Calculated properties

With HSE06-D3(BJ) on r²SCAN+rVV10 geometries, we obtain for one Br atom on free-standing pristine monolayer 1H-WSe2 (remark: r2SCAN+rVV10 missed the one such barrier measured; bonds of the sheet break open; new bonds form within the sheet; the atom probably desorbs more easily than it passes; partly strain, at r2SCAN+rVV10's lattice constant) a barrier to pass through the sheet from where it lands of 7.41 eV. With HSE06-D3(BJ) on r²SCAN+rVV10 geometries, we obtain for a single hydrogen atom on an unsupported h-BN monolayer missing one boron atom (remark: r2SCAN+rVV10 missed the one such barrier measured; the top is no saddle, but the path's highest minimum; only between two bound sites, not for getting free; leaving the opening costs more; partly strain, at r2SCAN+rVV10's lattice constant) a barrier to pass through the sheet from where it lands of 0.00 eV. Calculations on single Cd atom on free-standing ML 1T-HfSe$_{2}$ with a top-bottom Se vacancy pair at the shortest possible separation with RPBE on r²SCAN+rVV10 geometries (remark: not checked against measurements; the empty opening is metastable) yield a barrier to pass through the sheet from where it lands of 1.47 eV and a barrier to pass through the sheet from its deepest site of 1.49 eV. Calculations on one Sr atom on free-standing monolayer 1H-WS2 with a vacancy of one W and all its six S neighbours with rev-vdW-DF2 on r²SCAN+rVV10 geometries (remark: not checked against measurements; the empty opening is metastable; leaving the opening costs more) yield a barrier to pass through the sheet from where it lands of 0.78 eV. With rev-vdW-DF2 on r²SCAN+rVV10 geometries, we obtain for single Y atom on free-standing ML 1T-HfSe$_{2}$ with a top-bottom Se vacancy pair at the shortest possible separation (remark: not checked against measurements; may not be converged; the empty opening is metastable) a barrier to pass through the sheet from where it lands of 1.03 eV and a barrier to pass through the sheet from its deepest site of 1.03 eV. With rev-vdW-DF2 on r²SCAN+rVV10 geometries, we obtain for single Sr atom on freestanding 1H-MoSe$_{2}$ monolayer with one Se vacancy in the top Se layer (remark: not checked against measurements; assumes that the spin changes freely) a barrier to pass through the sheet from where it lands (from above) of 6.50 eV and a barrier to pass through the sheet from where it lands (from below) of 4.86 eV. With RPBE on r²SCAN+rVV10 geometries, we obtain for one Cs atom on free-standing monolayer GaS with one S vacancy in the upper face (remark: not checked against measurements) a barrier to pass through the sheet from where it lands (from above) of 5.17 eV and a barrier to pass through the sheet from where it lands (from below) of 5.19 eV. With HSE06+rVV10 on r²SCAN+rVV10 geometries, we obtain for 1T-SnS$_{2}$ monolayer, free-standing, with one top-side S point vacancy and one Nb atom (remark: not checked against measurements; may not be converged; a trap on the path costs more to leave; from below, a trap on the path costs more to leave) a barrier to pass through the sheet from where it lands (from above) of 0.24 eV and a barrier to pass through the sheet from where it lands (from below) of 0.96 eV. Calculations on single Cs atom on bicrystalline freestanding monolayer h-BN, 21.8° tilt boundary, 5-7 ring structure with N-N bonds with HSE06+rVV10 on r²SCAN+rVV10 geometries (remark: not checked against measurements; from below, a trap on the path costs more to leave) yield a barrier to pass through the sheet from where it lands (from above) of 10.18 eV and a barrier to pass through the sheet from where it lands (from below) of 10.17 eV. With RPBE-D3(0) on r²SCAN+rVV10 geometries, we obtain for an isolated bromine atom on freestanding graphene with a one-ring, six-atom nanopore whose 6 rim carbons are replaced by nitrogen (remark: r2SCAN+rVV10 missed the one such barrier measured; partly strain, at r2SCAN+rVV10's lattice constant) a barrier to pass through the sheet from where it lands of 0.58 eV, an energy relative to the free atom (at the transition state for passing through) of 0.09 eV, an energy relative to ½ Br2 (at the transition state for passing through) of 1.21 eV and an energy relative to an adatom on the pristine sheet (at the transition state for passing through) of 0.89 eV. Calculations on one Se atom on freestanding graphene with a 21.8° 5-7 tilt boundary with r²SCAN+rVV10 (remark: r2SCAN+rVV10 missed the one such barrier measured; bonds of the sheet break open; the atom probably desorbs more easily than it passes) yield a barrier to pass through the sheet from where it lands of 6.96 eV. With HSE06+rVV10 on r²SCAN+rVV10 geometries, we obtain for single Ga atom on freestanding 1H-phase WS$_{2}$ monolayer with both S atoms removed from each of two neighbouring columns (remark: not checked against measurements) a barrier to pass through the sheet from where it lands of 1.83 eV. With rev-vdW-DF2 on r²SCAN+rVV10 geometries, we obtain for one Cs atom on free-standing monolayer 1T-HfS2 with two S vacancies, one in each face and as close as they can be (remark: not checked against measurements) a barrier to pass through the sheet from where it lands of 3.45 eV. With rev-vdW-DF2 on r²SCAN+rVV10 geometries, we obtain for single Ca atom on free-standing ML 1T-HfS$_{2}$ with a top-bottom S vacancy pair at the shortest possible separation (remark: not checked against measurements) a barrier to pass through the sheet from where it lands of 1.80 eV. Calculations on an individual C atom on a defect-free, free-standing trigonal prismatic (1H) WS$_{2}$ monolayer with HSE06-D3(BJ) on r²SCAN+rVV10 geometries (remark: r2SCAN+rVV10 missed the one such barrier measured; a trap on the path costs more to leave; the top is a crossing of two spin states, not a saddle; partly strain, at r2SCAN+rVV10's lattice constant) yield a barrier to pass through the sheet from where it lands of 1.02 eV. Calculations on a single Cr adatom on free-standing pristine monolayer 1H-MoS$_{2}$ under 6% biaxial tensile strain with HSE06+rVV10 on r²SCAN+rVV10 geometries (remark: not checked against measurements; assumes that the spin changes freely) yield a barrier to pass through the sheet from where it lands of 1.14 eV. Calculations on 1T-HfS$_{2}$ monolayer, free-standing, with one top-side S point vacancy and one Re atom with HSE06+rVV10 on r²SCAN+rVV10 geometries (remark: not checked against measurements) yield a barrier to pass through the sheet from where it lands (from above) of 1.74 eV and a barrier to pass through the sheet from where it lands (from below) of 2.21 eV. With HSE06+rVV10 on r²SCAN+rVV10 geometries, we obtain for one Cd atom on free-standing monolayer 1H-MoSe2 with two neighbouring empty Se columns (remark: not checked against measurements) a barrier to pass through the sheet from where it lands of 1.06 eV. With rev-vdW-DF2 on r²SCAN+rVV10 geometries, we obtain for single Ca atom on freestanding 1H-phase WSe$_{2}$ monolayer with both Se atoms removed from each of two neighbouring columns (remark: not checked against measurements; an electronic state is unsure; the highest hop lies on one face, not in the crossing; assumes that the spin changes freely; leaving the opening costs more) a barrier to pass through the sheet from where it lands of 2.12 eV. With HSE06-D3(BJ) on r²SCAN+rVV10 geometries, we obtain for an individual Si atom on a defect-free, free-standing trigonal prismatic (1H) WS$_{2}$ monolayer (remark: r2SCAN+rVV10 missed the one such barrier measured; bonds of the sheet break open; the atom probably desorbs more easily than it passes; assumes that the spin changes freely; partly strain, at r2SCAN+rVV10's lattice constant) a barrier to pass through the sheet from where it lands of 2.91 eV. With r²SCAN+rVV10, we obtain for one Sn adatom on free-standing monolayer 1T-PtSe$_{2}$ with one Pt vacancy (remark: not checked against measurements; may not be converged; the atom pulls one of the sheet's from its place; a trap on the path costs more to leave; from below, a trap on the path costs more to leave; assumes that the spin changes freely; leaving the opening costs more) a barrier to pass through the sheet from where it lands (from above) of 1.06 eV and a barrier to pass through the sheet from where it lands (from below) of 1.15 eV. Calculations on one Cl atom on suspended single-layer 1H-MoS$_{2}$ with one upper-face S replaced by O with HSE06-D3(BJ) on r²SCAN+rVV10 geometries (remark: r2SCAN+rVV10 missed the one such barrier measured; bonds of the sheet break open; new bonds form within the sheet; the atom probably desorbs more easily than it passes; partly strain, at r2SCAN+rVV10's lattice constant) yield a barrier to pass through the sheet from where it lands (from above) of 6.79 eV and a barrier to pass through the sheet from where it lands (from below) of 6.79 eV. Calculations on single Ga atom on free-standing ML 1T-ZrS$_{2}$ with a top-bottom S vacancy pair at the shortest possible separation with RPBE on r²SCAN+rVV10 geometries (remark: not checked against measurements; may not be converged; the empty opening is metastable; assumes that the spin changes freely) yield a barrier to pass through the sheet from where it lands of 0.82 eV. Calculations on an isolated nitrogen atom on freestanding graphene with a one-ring, six-atom nanopore whose 6 rim carbons are replaced by oxygen with rev-vdW-DF2 on r²SCAN+rVV10 geometries (remark: r2SCAN+rVV10 missed the one such barrier measured; bonds of the sheet break open; only between two bound sites, not for getting free; leaving the opening costs more; partly strain, at r2SCAN+rVV10's lattice constant) yield a barrier to pass through the sheet from where it lands of 0.39 eV and a barrier to pass through the sheet from its deepest site of 1.39 eV.